First-principles data

HfO2(001) (monoclinic, fluorinated, bridging F: 7.6 nm⁻²), N atom (bonded to H and 2 C, and to Hf of the surface; donating an H bond to O) of intact adsorbed HNMe2, surface coverage 0.95 nm⁻² by HSE06 ΔSCF on r²SCAN+rVV10 geometries (remark: its lab check passed, but had no case like this; one of several forms of this termination; the surface is metastable, as it has a lower form) → N 1s binding energy (referenced to the vacuum level of the adsorbate-free surface, calibrated to one measured line) 405.69 eV
β-Si3N4(0001) with 6.0 F and 6.0 NH per nm², N atom (in C6H18N3Zr; bonded to 2 C and Zr; one of 3 alike) of reacted Zr(NMe2)4 (split into C6H18FN3Zr (with F from the slab, with no bond to the surface) and C2H6N (on Si)), coverage 0.67 per nm² by r²SCAN ΔSCF on r²SCAN+rVV10 geometries (remark: its lab check passed, but had no case like this; other products may be lower) → N 1s binding energy (referenced to the vacuum level of the adsorbate-free surface, calibrated to one measured line) 403.27 eV, N 1s BE shift from the substrate signal 0.56 eV, initial-state contribution to the N 1s core-level shift relative to the substrate peak 0.32 eV, final-state contribution to the N 1s core-level shift relative to the substrate peak 0.24 eV